Computed values

PET-OMat-S (machine-learned potential) gives NiCr2Se4 (No. 227) a bulk modulus of 76 GPa.
MACE-MPA-0 (machine-learned potential) predicts that Ni2AsSb (P-6m2) (at 2 GPa) (remark: without LO-TO splitting) has a highest optical phonon frequency at Γ of 272 cm⁻¹.